Calculated properties

ScVO3 in Pnma by GAM (remark: doubtful: it includes the strain energy of another functional's geometry) => heat of formation -2.40 eV/atom
Al5AuRu4 in P4/mmm by DFT (PBEsol) => heat of formation -0.61 eV/atom